Computed values

| Formula | Space group | Case | Theory | Remark | Result |
|---|---|---|---|---|---|
| Bi1 Mo1 O4 | #33 | - | DFT-r2SCAN | the magnetic order is undecided | site magnetic moment (max.) 0.48 Bohr magnetons; magnetization 0.13 T; magnitude of the spin polarisation P at the Fermi energy 76 %; magnetic energy difference ΔE = E_other − E_FM (lowest-energy other order) 2 meV per magnetic atom |
| ordered GaTe₀.₅Se₀.₅ | #160 | neutral vacant Ga site (VGa) | r2SCAN+rVV10 | - | change in net magnetic moment per vacancy 0.00 Bohr magnetons |
| C3 Ti4 Zn1 | #194 | - | DFT-r2SCAN | - | net magnetic moment μ 0.00 Bohr magnetons per atom |
| Mg1 O4 Sc2 | #227 | - | DFT-HSE06 | - | calculated electronic band gap 5.73 eV |